DFT results

crystal  space group  system  theory  remark  result
freestanding (001)-oriented ZrO₂ thin film 4 cation layers thick, cut from the ferroelectric orthorhombic Pca2_1 phase  -  polar axis [001], substitutions of 2 F for one O, 2 per side per 27 Å², surfaces named by the polarization before relaxation  r2SCAN+rVV10  not checked against measurements; the film left that phase as it relaxed, and what it became depends on the search  average cation Bader charge in cation layer 1 (counted from the positive polar surface) 2.78 e; average cation Bader charge in cation layer 2 (counted from the positive polar surface) 2.68 e; average cation Bader charge in cation layer 3 (counted from the positive polar surface) 2.68 e; average cation Bader charge in cation layer 4 (counted from the positive polar surface) 2.78 e
single Bi atom on freestanding graphene containing a 21.8° tilt grain boundary composed of 5-7 rings  -  at the site where it adsorbs  r2SCAN+rVV10  this method missed its lab check  out-of-plane distance from the center plane of the sheet 3.60 angstrom
gaseous OsOCl⁺  -  triplet, cation of: chlorooxoosmium  ωB97X-D3(BJ)  a ground state's spin is unsure  Os–O distance 1.629 angstrom; Os–Cl distance 2.131 angstrom; Cl–Os–O angle 131 degrees
pyridine adsorbed on fluorinated rutile SnO2(110), with 4.7 terminal F and 4.7 bridging F per nm²  -  not dissociated, surface concentration 0.78E14 cm-2  r2SCAN+rVV10  -  surface deformation energy 1.18 eV; energy cost of distorting the adsorbate from its free geometry to its adsorbed geometry 0.05 eV; E_int between the deformed adsorbate and surface -2.48 eV; E_ads,nl (nonlocal dispersion part of the adsorption energy) -0.36 eV
amorphous InGaZnO4 with 6.9 OH per nm²  -  reaction Mo(CO)6 → Mo(CO)5* + CO, 1.16 nm² cell, gas at 10 Pa  transition-state theory on HSE06-D3(BJ)//r2SCAN+rVV10  r2SCAN+rVV10 missed its lab check on sticking probabilities; one patch of a glass that a learned potential made; the slab has a lower form  log10 of the net rate per site in s⁻¹ at 150 °C, ignoring competing reactions -4.9; log10 of the net rate per site in s⁻¹ at 250 °C, ignoring competing reactions -4.0; log10 of the net rate per site in s⁻¹ at 350 °C, ignoring competing reactions -3.4; log10 of the net rate per site in s⁻¹ at 450 °C, ignoring competing reactions -2.9
boron nitride  F-43m, No. 216  CTB on (111), rotation twin, hole density of 10×10²⁰ /cm³ in the valence band  r2SCAN meta-GGA  -  expansion normal to the fault plane 0.019 angstrom
amorphous In-Ga-Zn oxide (In:Ga:Zn = 2:2:1)  -  O atom (bonded to 1 In and 2 Ga at 1.82 to 2.12 Å), defect-free, quenched sample 5  r2SCAN with semicore states  such values missed their lab check; a learned potential made the glass  ¹⁷O QCC (C_Q) 4.46 MHz
OH_Se in free-standing monolayer 1T-PtSe₂  -  -  HSE06 hybrid DFT  a hybrid suits the metal reservoir poorly; a lower bound, as the guest's own compounds aren't counted; not checked against measurements  formation energy of the neutral defect under Pt-rich conditions, with O from O₂ gas and H from H₂ gas -0.99 eV; formation energy of the neutral defect under Se-rich conditions, with O from O₂ gas and H from H₂ gas -0.22 eV
bond scission of adsorbed CH₃C(O)O that gives CH₂C(O)O* and H* on ruthenium (0001)  -  -  RPBE//rev-vdW-DF2  -  activation energy from the adsorbed reactant 1.20 eV
ZrO₂:Mn (Pca2₁, 3.12% cation-site substitution, 1.56% of O sites vacant for charge balance)  -  unstressed, disorder represented by a single Zr₃₁MnO₆₃ quasirandom cell  HSE06 hybrid DFT  not checked against measurements  calculated band gap E_g (counting any defect levels) 3.7 eV
a-SiO₂ with an OH site density of 4.1 sites/nm²  -  reaction [C2H2N3]* + HfCp(NMe2)3 → NMe2* + [C2H2N3]Hf(C5H5)(NMe2)2 (HfCp(NMe2)3 = (cyclopentadienyl)tris(dimethylamido)hafnium) at a full inhibitor layer of 1,2,4-triazole (bound by triazole + OH* → C2H2N3* + H2O; 3.4 per nm²), 1.45 nm² of surface per supercell  rev-vdW-DF2//r2SCAN+rVV10  not checked against measurements; one patch of a glass that a learned potential made; the separated products may be too high; the slab has a lower form  reaction energy to the fully separated products, referenced to the separated reactants -0.70 eV
gas-phase dissociation Co(SiCl3)⁺ (rearranged) → Co + SiCl3⁺  -  -  ωB97M-V//ωB97X-D3(BJ)  not checked against measurements; a ground state's spin is unsure  0 K dissociation energy 2.61 eV
the gas-phase ion-pair formation e⁻ + SnCl3(NMe2) → SnCl3⁻ + NMe2⁺ + e⁻  -  -  B2GP-PLYP-D3(BJ)//ωB97X-D3(BJ)  not checked against measurements; a ground state's spin is unsure; the ion is taken intact, though it has a lower isomer  reaction threshold energy from thermochemistry at 0 K 7.21 eV
surface reaction CH₂NH* → CH₂* + NH* on the Si termination of TiSi(210) indexed with b < c < a  -  -  r2SCAN+rVV10//rev-vdW-DF2  the same calculation in rev-vdW-DF2 missed its lab check  activation energy from the adsorbed reactant 1.06 eV; TS energy vs. gas-phase reactant -0.70 eV
the gas-phase dissociation Si(CF3)Cl2⁺ → Si(CF3)Cl⁺ + Cl  -  -  ωB97M-V//ωB97X-D3(BJ)  not checked against measurements  0 K dissociation energy 4.50 eV
overlayer of NH on the Mo/N-terminated (001) surface of β-Mo₂N  -  slab area 1.08 × 10⁻¹⁴ cm² per cell  rev-vdW-DF2  -  Φ at 0.9 adsorbates per nm² 3.98 eV; mean atoms-in-molecules (Bader) net charge per adsorbate at 0.9 per square nanometre -0.95 e; Φ at 3.7 adsorbates per nm² 3.52 eV; mean atoms-in-molecules (Bader) net charge per adsorbate at 3.7 per square nanometre -0.95 e; Φ at 5.6 adsorbates per nm² 3.36 eV; mean atoms-in-molecules (Bader) net charge per adsorbate at 5.6 per square nanometre -0.98 e
the aqueous cleavage of the Ge-H bond of GeH(GeH3)(OH)-H (a cluster model of germanium) by HF2⁻  -  3 further explicit waters, etchant at 1 mol/L, direct path with no adduct  LC-ωPBE-D3(BJ)/SMD//B3LYP-D4  this method missed its lab check; the change with temperature is unreliable; ωB97M-V's barriers for Ge and SiGe are far above those from measured etch rates  log10 k (Eyring, per bond, k in s⁻¹, 80 °C, 1 M etchant) -7.3
C/Ta(110) (single adatom)  -  -  DFT (PBEsol)  not checked against measurements  energy change on adsorbing an isolated atom on the surface (negative if bound) -9.506 eV
W (110), bare  -  reaction MoO2Cl2 → MoO2Cl2* (between the inhibitors) at a full inhibitor layer of butylphosphonic acid (bound by BuPO3H2 → PC4H10O3* + ½ H2; 5.4 per nm²), less one molecule per cell,, 1.48 nm² of surface per supercell  optB88-vdW//r2SCAN+rVV10  not checked against measurements; the inhibitors move aside, over an unknown barrier; the reference layer relaxed to a lower form  reaction energy from the separated reactants to the adsorbed products -2.80 eV
elementary step CHCHCC* → CCHCC* + H* at the Al/Co-terminated (110) surface of CoAl  -  -  r2SCAN+rVV10//rev-vdW-DF2  the same calculation in rev-vdW-DF2 missed its lab check; the slab's lower magnetic state isn't used  activation energy from the adsorbed reactant 0.56 eV
β-Si₃N₄(0001) with NH₂ and NH coverages of 6.0 and 6.0 nm⁻²  -  etch step (*N)2(*NH)SiF + HF(g) → (*N)2SiF2···*NH2 (HF adding across the Si-N back bond (to *NH); biaxially strained by -2%), simulation box with 1.44 nm² in-plane area  HSE06-D3(BJ)//r2SCAN+rVV10  not checked against measurements  reactant adsorption energy (negative if bound) -0.46 eV; product energy minus the sum of the isolated reactant energies 0.29 eV
CdI2-type hafnium disulfide  -  W interstitial (Wᵢ), chemical potentials referenced to the elemental phases  HSE06 hybrid DFT  a lower state may be missing; a hybrid suits this metal reservoir poorly; not checked against measurements  defect formation energy at mid-gap 0.77 eV; most stable charge state with the Fermi level at midgap 2 e; defect formation energy ΔH_D,q (q = +3, E_F = E_V) -1.95 eV; defect formation energy ΔH_D,q (q = +2, E_F = E_V) -1.06 eV; defect formation energy ΔH_D,q (q = +1, E_F = E_V) 0.62 eV
hexagonal molybdenum ditelluride  -  Si on the Mo site (SiMo)  DD-RSH-CAM  -  zero-phonon energy for hole capture at a centre of charge -1 0.59 eV; lattice relaxation energy for hole capture by the -1 charge state 0.09 eV; ⟨ħω⟩ (h⁺ capture, initial q = -1) 14 meV; HR factor S, lower limit (h⁺ capture, charge state -1) 6.5; classical barrier ΔE_b for non-radiative hole capture in the -1 charge state 0.66 eV; E_em (radiative h⁺ capture, initial charge -1) 0.50 eV
Cl on O's site in amorphous In-Ga-Zn oxide (In:Ga:Zn = 5:1:6)  -  at an O site originally bonded to Zn at 1.90 Å, Zn at 1.93 Å, In at 2.09 Å, Fermi level at the conduction band minimum, against ½Cl2 and ½O2  DD-PBE0  a learned potential made the glass; not checked against measurements; one site in one model; includes a lasting rearrangement of the glass  defect formation energy, q = +1 1.30 eV